Calculated properties

Si [Fd-3m], Si interstitial at the Lomer dislocation, Burgers vector 1/2⟨110⟩, line along ⟨110⟩, glide plane (001), core structure: 5/7 ring, one defect per 15.4 Å of line; HSE06 on r²SCAN geometries (remark: the same calculation in r2SCAN missed its lab check; the crystal between the cell's cores is strongly sheared); defect–dislocation interaction energy, attraction counted as positive, Fermi energy 0.23 eV above the valence band edge: 1.31 eV; defect–dislocation interaction energy, attraction counted as positive, Fermi energy 0.93 eV above the valence band edge: 2.57 eV